cubic GaAs, Cr_Ga, q = -1, S = 2, approx. Cs point group; DD-PBE0 on HSE06 geometries; total spin population on the As atoms: -0.02 electrons; total spin population on the Cr atoms: 3.82 electrons; total spin population on the Ga atoms: 0.20 electrons